Calculated properties

Ru2Si (Pnma, no. 62) was studied in DFT (PBE), where its density of states within about 0.4 eV of the Fermi energy equals 0.765 states/eV per atom.